a-HfO2/1L-WSe2 heterostructure, W atom (bonded to 5 Se at 2.48 to 2.53 Å and 1 W at 3.14 Å; 2.6 Å from the defect's centre; 3.1 Å into the monolayer WSe2 from the other interface) at a Se vacancy (charge -2; 1.6 Å into the monolayer WSe2 from the interface) in a stack by r²SCAN ΔSCF on HSE06+D3(BJ) geometries (remark: atoms' shifts narrowly missed their lab check; one small model of the interface) → W 4f core-level binding energy shift, referenced to the mean line inside monolayer WSe2 without the defect -1.32 eV